{"compound": "Zn2Hg2SSe2Te", "space_group": "Amm2", "system": "on the lattice of Zn2Cd2SSe2Te", "method": "B1WC", "remark": "doubtful: the gap is so narrow that the bands may be crossed or inverted", "theoretical band gap [eV]": 0.05}
{"compound": "Co₂Fe₃Pd₃", "space_group": "Pmmm", "method": "DFT-PBEsol", "N(E) within ~0.2 eV of E_F [states/eV per atom]": 0.866, "spin polarization near E_F [%]": -64.55, "maximum local spin moment [μB]": 2.984, "spin-orbit-induced magnetic anisotropy energy (positive for an easy axis) [meV/atom]": 0.031, "uniaxial magnetocrystalline anisotropy constant K_u (positive for easy axis) [MJ/m³]": 0.393, "M_orb for the most magnetic atomic species [μB]": 0.060}
{"compound": "CuO₆Sn₃Zn₂", "space_group": "Cmm2", "method": "r2SCAN+D3(BJ)", "cell volume per atom [Å³ per atom]": 17.0}
{"compound": "C7H6N4Se3", "space_group": "P-1", "method": "rVV10", "remark": "without LO-TO splitting", "top zone-centre optical mode [cm-1]": 3086}
{"compound": "Mg₃O₈P₂", "space_group": "Cmce", "method": "DFT-HSE06", "theoretical band gap [eV]": 7.10}
{"compound": "As₂ErPd", "space_group": "P4/nmm", "method": "DFT-HSE06", "remark": "not the ground state", "N(E) within ~0.2 eV of E_F [states/eV per atom]": 1.125, "spin polarization near E_F [%]": -63.11, "maximum local spin moment [μB]": 2.508}
{"compound": "AlCu₃", "space_group": "P6₃/mmc", "method": "MACE-MPA-0 (machine-learned potential)", "enthalpy of formation [eV per atom]": -0.20, "measured": "AlCu3 (phase not stated): formation enthalpy = -16.8 kcal/mol (298 K)"}
{"compound": "Ge2SiN4", "space_group": "I-42d", "system": "-1% uniaxial strain along [001]", "method": "DFT-HSE06", "strong-absorption edge at α = 10 × 10⁴ cm⁻¹ [eV]": 6.018, "589 nm reflectivity [%]": 12.83, "refractive index n (λ = 589 nm)": 2.116, "optical constant k at λ = 589 nm": 0.000, "refractive index n (λ = 193 nm)": 2.644, "optical constant k at λ = 193 nm": 0.242}